We ran hybrid DFT (HSE06) on a (110) slab of N-wollastonite (YSiO2N) (space group C2/c) (N-terminated, with Si beneath, from the bulk band edges) and found that its electron affinity is 0.88 eV. We ran DFT (r2SCAN) on the (001) surface of NbO(PO4) (space group P4/n) (ending in O (out of NbO) over Nb (out of NbO) and 4 O, from the bulk band edges) and found that its electron affinity is 5.49 eV. We ran r2SCAN+rVV10 on chalcopyrite SnMgAs2(101) surface (terminated by half a layer of As, with Mg, As and Sn beneath) and found that its calculated gap at face is 1.01 eV. When the (102) surface of Ru2Ge3 (space group P-4c2) (ending in Ge over Ge and Ge, from the bulk band edges) is calculated with hybrid DFT (HSE06), the electron affinity is 3.62 eV. We ran hybrid DFT (HSE06) on a Vac_Bi center in CdBiS2Br (space group C2/m) (remark: further charges may be stable) and found that its transition level above valence band (+3/+1) is 0.65 eV, its transition level below conduction band (+3/+1) is 1.93 eV, its transition level above valence band (+1/-3) is 1.40 eV and its transition level below conduction band (+1/-3) is 1.18 eV. We ran r2SCAN with HSE06 band edges on a Vac_Si center in SnHfSi2O7 (space group C2) (at the chemical potential limit most favorable to the defect) and found that its formation energy with Fermi level at valence band top (charge -2) is 6.50 eV, its formation energy with Fermi level at valence band top (charge -3) is 8.27 eV and its formation energy with Fermi level at valence band top (charge -4) is 10.14 eV. We ran r2SCAN with HSE06 band edges on substitutional vanadium on the Rh site in TaRhSr2O6 (space group I4/m) and found that its unpaired electrons (charge +2) is 0.00, its unpaired electrons (charge +1) is 1, its unpaired electrons (charge 0) is 2 and its unpaired electrons (charge -1) is 3. When Pu2TeI2 (space group R-3m) is calculated with r2SCAN+rVV10, the states at Fermi level with spin-orbit coupling is 1.52 per eV per atom. When a Se_Zn center in Zn2MgSe3 (space group Cc) (site at 0.0 0.42 0.0, multiplicity 4, Wyckoff letter a) is calculated with hybrid DFT (HSE06), the transition level above valence band (+2/+1) is 0.31 eV, the transition level below conduction band (+2/+1) is 2.47 eV, the transition level above valence band (+1/0) is 0.64 eV, the transition level below conduction band (+1/0) is 2.14 eV, the transition level above valence band (0/-1) is 1.95 eV and the transition level below conduction band (0/-1) is 0.83 eV. When a Be_In center in zinc-blende InP (space group F-43m) (at the chemical potential limit most favorable to the defect) is calculated with r2SCAN+rVV10 with HSE06 band edges, the formation energy with Fermi level in mid gap is 0.58 eV. We ran r2SCAN with HSE06 band edges on a Zr_Hf center in HfO2 (space group Pca2_1) (remark: further charges may be stable) and found that its transition level above valence band (0/-4) is 5.47 eV and its transition level below conduction band (0/-4) is 0.62 eV. When the (100) surface of SrPtGe3 (space group I4mm) (ending in SrPtGe3 over SrPtGe3) is calculated with DFT (r2SCAN), the surface energy is 0.79 J/m².